Compound	Space group	System	Method	Result
monoclinic MgZnSi<sub>2</sub>N<sub>4</sub>	P2<sub>1</sub>	-	HSE06@PBE	computed largest gap near E<sub>F</sub> 5.152 eV; computed energy gap between occupied and unoccupied states 5.152 eV
monoclinic GeSi<sub>2</sub>	C2/m	neutral Si vacancy defect (site 4 of 4), Si-rich environment, 36 atoms per supercell	DFT (PBE)	formation energy 3.1 eV